First-principles data

| Crystal | Space group | System | Theory | Remark | Result | measured |
|---|---|---|---|---|---|---|
| ordered Hg0.25Zn0.75S | R3m, No. 160 | - | PET-OMat-S (machine-learned potential) | - | C44 25.57 GPa; Poisson's ratio (Voigt–Reuss–Hill average) 0.306; polycrystalline longitudinal elastic wave velocity vl 4.460 km s⁻¹; polycrystalline transverse sound velocity 2.359 km s⁻¹; Debye temperature derived from elastic moduli 281.2 K | - |
| BaSiF6 | Fm-3m, No. 225 | - | PBEsol | - | Poisson's ratio (Voigt–Reuss–Hill average) 0.342 | - |
| C4H10Cl2N10Zn | C2/c, No. 15 | at 8 GPa | HSE06 | doubtful | harmonic mean of the directional hole effective masses 3.599 m₀ | - |
| InHF2 | P63/mmc, No. 194 | - | PBEsol | - | calculated band gap 2.3 eV | - |
| AuGeSb | F-43m, No. 216 | - | r2SCAN | - | C44 12.37 GPa; Poisson's ratio (Voigt–Reuss–Hill average) 0.410; polycrystalline longitudinal elastic wave velocity vl 3.406 km s⁻¹; polycrystalline transverse sound velocity 1.330 km s⁻¹; Debye temperature derived from elastic moduli 156.9 K | - |
| molybdenum phosphide MoP2 | Cmc21, No. 36 | - | r2SCAN | - | density of states within about 0.2 eV of the Fermi energy 0.160 states/eV per atom; GH 135.7 GPa; Young's modulus E in the Hill approximation 325.9 GPa; relative energy vs. the C2/m polymorph -35.26 meV/atom; Poisson's ratio (Voigt–Reuss–Hill average) 0.201; polycrystalline longitudinal elastic wave velocity vl 7.825 km s⁻¹ | - |
| vanadium bromide VBr3 | C2/m, No. 12 | spins alternating (001) planes | HSE06+D3(BJ) | - | calculated band gap 2.3 eV | - |
| Sr-Pt-Hg compound Sr2PtHg | R3m, No. 160 | - | rMS-RPBEl | doubtful: it includes the strain energy of another functional's geometry | formation energy from the elements -0.5 eV/atom | - |
| hexagonal MoSi2 | - | -1.5% uniaxial strain along [11-20], other dimensions held | r2SCAN | - | median energy of optical excitations 3.408 eV; ΔE vs. the undeformed cell 4.399 meV/atom; uniaxial stress (+ tensile, − compressive) -7.016 GPa | - |
| Hf-Co compound HfCo7 | P-6m2, No. 187 | - | MS-PBEl | - | net magnetization 1.2 μB/atom | HfCo7 (hexagonal): saturation moment per atom = 0.997 μB |
| CaLiGe | P63/mmc | - | r2SCAN | doubtful | density of states within about 0.2 eV of the Fermi energy 0.501 states/eV per atom | - |
| Pb2SeTe | P3m1 | - | MACE-MPA-0 (machine-learned potential) | - | volume per atom 41 Å3/atom | - |
| Ag-Sc-In-Al compound AgScInAl | Pmmm, No. 47 | +1.5% uniaxial strain along [010] | rSCAN | - | density of states within about 0.2 eV of the Fermi energy 0.505 states/eV per atom; mean magnitude of the group velocity on the Fermi surface 6.387 10⁵ m/s | - |
| Ta-W compound Ta4W5 | C2/m, No. 12 | - | PBEsol | - | density of states within about 0.2 eV of the Fermi energy 0.589 states/eV per atom | - |
| Pt-Ag-Cu compound PtAgCu6 | P4/mmm, No. 123 | - | SevenNet-0 (machine-learned potential) | without LO-TO splitting | highest-frequency Γ mode without LO–TO splitting 209 cm-1 | - |
| Cu3AgZn2Si2Te8 | C2, No. 5 | - | r2SCAN | - | median energy of optical excitations 3.747 eV | - |
| Ga4C2SSe | I-4 | on the lattice of Al4C2SSe | PET-OMat-S+D3(BJ) (machine-learned potential) | - | bulk modulus B 123 GPa | - |
| PbMg2SeTe2 | Cm | - | r2SCANh | - | calculated minimum vertical band gap 2.619 eV | - |
| layered perovskite Sr2MoO4 | I4/mmm | - | MACE-MPA-0 (machine-learned potential) | - | volume per atom 15 Å3/atom | - |
| Ge2Bi2S2Te3 | R3m, No. 160 | +1.6% biaxial strain in the (0001) plane | rev-vdW-DF2 | doubtful | electron effective mass m* 0.21 m₀ | - |
| Cr-Pt-In compound CrPt6In | P4/mmm, No. 123 | - | optB88-vdW | doubtful: it includes the strain energy of another functional's geometry | formation energy from the elements -0.3 eV/atom | - |
| Mn-Al compound MnAl12 | Im-3, No. 204 | -0.75% biaxial strain in the (001) plane | r2SCAN | - | volume per atom 15 Å3/atom | - |
| Fe-Pt compound Fe2Pt7 | P-31m, No. 162 | +1.5% uniaxial strain along [0001] | MACE-MPA-0 (machine-learned potential) | - | volume per atom 15 Å3/atom | - |
| In2Ga2S5Se | C2, No. 5 | - | WC | doubtful: it includes the strain energy of another functional's geometry | formation energy from the elements -0.5 eV/atom | - |